Simulation summary

Formula	System	Theory	Remark	Result
one Ag atom on free-standing monolayer 1T-PtS2 with one S vacancy in the upper face	-	rev-vdW-DF2 on r2SCAN+rVV10 geometries	the same calculation in r2SCAN+rVV10 missed its lab check	depth of the deepest binding site below the free-atom energy (positive if bound) 2.32 eV; ETS (through-sheet penetration, free atom = 0) 0.46 eV; relative energy of the deepest site (zero: adatom on pristine sheet) -1.20 eV; energy difference between the penetration transition state and an adatom on the pristine sheet, positive if the transition state is higher 1.59 eV
wurtzite GaN containing 33.3 at.% indium relative to total cations	(0001) film, -3% biaxial strain, one Ga32In16N48 SQS, single-domain	DFT-LDA	the same calculation in r2SCAN+rVV10 missed its lab check	piezoelectric charge constant d33,f of a clamped film, perpendicular to the film plane 1.59 pm/V
gaseous YOCl	name: chlorooxoyttrium	ωB97M-V//ωB97X-D3(BJ)	-	E(cation//cation) − E(cation//neutral) -0.50 eV; energy change on structural relaxation of the anion after vertical electron attachment -0.09 eV
gas-phase reaction SiCl2F2 → SiClF2 + Cl	-	r2SCAN-D4//PBE0-D3(BJ)	-	ΔrH(298 K) 468.6 kJ mol⁻¹